[r²SCAN] Zn4SeS3 [P-43m], In on Zn's site, an ordered alloy (remark: this charge state isn't settled): Q_Bader(In), q = +1 = 1.32 e, Q_Bader(In), q = -1 = 0.64 e
[HSE] sinoite (disilicon dinitride oxide), P-P pair (PSi–PSi), charge +1, spin 1/2, about C1 symmetry, nucleus: P with 3 N at 1.66 to 1.67 Å, part of the defect and with the most spin (remark: this charge is never the stable one): atomic spin population (Voronoi partitioning) = 0.470 electrons, s-projected spin magnetization within the atom's PAW sphere = 0.157 electrons, site-projected net spin of p character (PAW sphere) = 0.239 electrons, atomic d spin population ρd (PAW sphere) = 0.006 electrons
[RPBE] a Si dangling bond (backed by three O) near the interface of SiO2 on Si(001) (model 3), 3.6 Å into the amorphous SiO2 from interface 2, total charge 0, reaction: Si• + H2S → Si-SH + H (remark: one path at one site in one model; no saddle lies above both ends; not checked against measurements): ETS − E(DB⁰) − E(H₂S, gas) = 0.63 eV
[HSE] cubic diamond (carbon), Be-O pair (BeC–OC), charge -1, spin 1/2, about Cs symmetry, nucleus: Be with 1 O at 1.62 Å and 3 C at 1.64 to 1.65 Å, part of the defect, 2.75 Å from the atom with the most spin: isotropic hyperfine coupling constant for ⁹Be = -0.16 MHz, axial hyperfine constant (A∥ − a_iso)/2 of the ⁹Be nucleus = -0.53 MHz, beryllium-9 nuclear quadrupole coupling constant (NQCC) = 1.74 MHz, nuclear quadrupole coupling asymmetry η = 0.05, atomic spin population (Voronoi partitioning) = 0.002 electrons
[HSE06 ΔSCF on r²SCAN+rVV10 geometries] clean m-HfO₂(1̄11), C atom (in C4H10Ga; bonded to 3 H and C; 2.2 Å above the adsorbate-free surface's top heavy atom) of the adsorbed product of the step GaEt3 → GaEt2* + Et*, surface coverage 0.76 nm⁻² (remark: not checked against measurements; the product may have lower forms): C 1s core-level shift (CLS) referenced to the C atom with 3 H and one C as neighbors in an isolated GaEt3 molecule = -0.65 eV
[GGA-PBEsol] a 3-atom Nb cluster on bare RuAl(110), lowest form found, unreacted with the surface (remark: the same calculation in r2SCAN+rVV10 missed its lab check): cluster binding energy per atom vs. separated adatoms on the surface (positive = bound) = -0.14 eV, adatom detachment energy (one atom, final state an isolated adatom) = 0.07 eV, formation energy per atom relative to the bulk metal = 0.59 eV
[HSE06 on r²SCAN geometries] amorphous In-Zn oxide (In:Zn = 1:1), O atom (bonded to 2 In and 2 Zn; 3.12 Å from the defect) at an O vacancy (charge 0; the missing O was bonded to 2 In and 2 Zn; nearest metals In at 1.7 Å, In at 2.0 Å, Zn at 2.1 Å, Zn at 2.5 Å and In at 3.6 Å) (remark: such values missed their lab check; a learned potential made the glass): ¹⁷O quadrupole coupling constant (C_Q) = 1.96 MHz
[r²SCAN with half a core hole] amorphous GaZnO_x (Ga/Zn = 2/1), mean spectrum of 8 random O atoms, pristine, quenched model 5, 1 eV broadening, energies calibrated against the measured ZnO peak (remark: such values missed their lab check; a learned potential made the glass): oxygen K-edge XAS onset (0.25 Mb cross-section threshold) = 532.77 eV, centre of gravity of the oxygen K-edge X-ray absorption spectrum over 528–548 eV = 539.15 eV, O K-edge NEXAFS peak energy (sole peak) = 537.7 eV
[r²SCAN+rVV10] OH-terminated α-cristobalite SiO₂(101) bearing 4.9 single Si–OH groups per square nanometer, surface O atom (bonded to Si, and to Sb of the adsorbate; 0.4 Å below the adsorbate-free surface's top heavy atom) beside the adsorbed product of the step O-Sb(NMe2)2* + H2S → O-Sb(NMe2)(SH)* + HNMe2 (earlier: Sb(NMe2)3 binds at O-H and loses NMe2 as HNMe2), surface coverage 0.61 nm⁻² (remark: the product may have lower forms): r(O-Si) = 1.61 angstrom, d(O–Sb_ads) = 1.97 angstrom
[r²SCAN] cobalt disilicide [Fm3̄m, no. 225], (210) cleavage, fluorite, interlayer spacing at the cut 0.59 Å, complementary Co and Si terminations (remark: not checked against measurements; r2SCAN probably overstates the clean faces' magnetism): relaxed work of separation W_sep in the 1×1 surface cell (both surfaces combined) = 4.31 J/m², rigid W_sep (both faces together, unrelaxed) = 4.70 J/m², σ_max of the rigid traction–separation curve = 31.2 GPa, separation δ at maximum traction = 0.52 angstrom, rigid decohesion energy per bond crossing the cleavage plane = 0.66 eV
[DD-PBE0 on HSE06 geometries] β-gallium oxide [C2/m, no. 12], Li-Si pair (LiGa–SiGa), charge +1, spin 1, on the Ga site with 4 O at a mean 1.84 Å and the Ga site with 4 O at a mean 1.84 Å, about C1 symmetry, nucleus: Ga with 6 O at 1.91 to 2.09 Å, 2.0 Å from the atom with the most spin: atomic spin population (Voronoi partitioning) = -0.007 electrons
[r²SCAN on HSE06 geometries] IGZO [P2/m, no. 10], Li-Zn pair (LiZn–ZnGa), Ga and Zn ordered in rows, charge -1, spin 1/2, about C1 symmetry, nucleus: Li with 4 O at 1.95 to 1.99 Å, part of the defect, 1.95 Å from the atom with the most spin: contact hyperfine coupling to the lithium-7 nucleus = -3.39 MHz, axial component b of the ⁷Li hyperfine tensor (A∥ = A_iso + 2b) = 2.65 MHz, ⁷Li quadrupolar coupling constant CQ = -0.06 MHz, atomic spin population (Voronoi partitioning) = -0.006 electrons